Calculated properties

With r²SCAN+rVV10, we obtain for KTaSe₂ in P6₃/mmc, hexagonal (remark: with spin-orbit coupling) an energy above the convex hull of competing phases of 55 meV per atom.

With r²SCAN+rVV10, we obtain for V₂O₃(SO₄)₂ in C2, monoclinic an energy above the convex hull of competing phases of 35 meV per atom.

With r²SCAN+U, we obtain for KCu3Ni3Sc(P2O7)4 in P2 an energy above the convex hull of competing phases of 34 meV per atom.

Calculations on Na₂Zr₉C₆O₆ in C2/m, monoclinic with r²SCAN yield an energy above the convex hull of competing phases of 37 meV per atom.

Calculations on BaPbS₄ in C2, monoclinic with r²SCAN yield an energy above the convex hull of competing phases of 68 meV per atom.

With r²SCAN+rVV10, we obtain for Be2(NH3)Te2 in Cmc21 an energy above the convex hull of competing phases of -27 meV per atom.

With r²SCAN+U, we obtain for TlPbY15Ni15O56 in C2/m an energy above the convex hull of competing phases of 80 meV per atom.

With r²SCAN+rVV10, we obtain for Sr₄MgSiTe₂Se in P6₃/mmc, hexagonal an energy above the convex hull of competing phases of 42 meV per atom.

With r²SCAN, we obtain for VNi4Cu2Pb in I-4m2 an energy above the convex hull of competing phases of 58 meV per atom and an electronic DOS g(EF) of 0.60 per eV per atom.

With r²SCAN, we obtain for NaPtRhO₄ in Pnma, orthorhombic an energy above the convex hull of competing phases of 11 meV per atom.

Calculations on Bi₇O₈(SO₄)₃ in P1, triclinic with r²SCAN (remark: with spin-orbit coupling) yield an energy above the convex hull of competing phases of 31 meV per atom.

With r²SCAN, we obtain for SrPrAlO₄ in I4mm, tetragonal an energy above the convex hull of competing phases of -17 meV per atom.